optB88-vdW//rev-vdW-DF2 predicts that CHC* → C2* + H* on Ni/Si-terminated NiSi(111) (remark: the same calculation in rev-vdW-DF2 missed its lab check; the surface itself rearranges) has an intrinsic activation energy of the surface step, from the adsorbed reactant of 1.01 eV.
DFT-r2SCAN gives AsPdSr (P6_3/mmc) (r2SCAN structure) a product of bulk resistivity and electron mean free path for current along a, with constant mean free path of 11.8 ×10⁻¹⁶ Ω m², a resistivity–mean free path product for transport along c, constant-λ approximation of 89.1 ×10⁻¹⁶ Ω m² and a product of bulk resistivity and electron mean free path ρ_0λ (constant λ, conductivity averaged over directions) of 16.6 ×10⁻¹⁶ Ω m².
HISS gives missing O atom near the interface of a SiO2 film on Si(001) (0.2 Å into the Si from interface 2, at a site bonded to 2 Si) (remark: one site in one model; shallow levels aren't counted) a defect charge stable across the Si bandgap of 0.00 e.
PBE0-D3(BJ)//ωB97X-D3(BJ) predicts that the gas-phase dissociation SnCl(OMe) → SnCl + OCH3 (remark: not checked against measurements) has a bond dissociation energy at 0 K of 3.27 eV.